DFT results

| Crystal | Functional | Remark | Result |
|---|---|---|---|
| Na(110)/polar orthorhombic hafnia-structured ZrO2(100) stack | r²SCAN+rVV10 | this method failed a lab check: a work of adhesion's change between two substrates | work of separation 0.890 J/m2; work of adhesion (capped at twice the metal surface energy) 0.526 J/m2; wetting angle θ 0 ° |
| Fd-3m LaPt2(110) on Im-3m W(110) | r²SCAN+rVV10 | - | work of separation 3.87 J/m2; minimum atom–atom distance between film and substrate 2.50 angstrom; contact potential difference Φ(LaPt2) − Φ(W) -1.68 eV |
| fcc Pt(100) deposited on rhombohedral Ti8C5(01-12) | r²SCAN+rVV10 | - | work of separation 4.77 J/m2; minimum atom–atom distance between film and substrate 2.09 angstrom; contact potential difference Φ(Pt) − Φ(Ti8C5) 2.14 eV |
| orthorhombic MoO3(100)/wurtz-stannite Cu2ZnSiS4(010) | r²SCAN+rVV10 with HSE06 band edges | - | valence band offset ΔEv (positive if lower in Cu2ZnSiS4) -2.86 eV; conduction band offset ΔEc (positive if lower in Cu2ZnSiS4) -2.36 eV |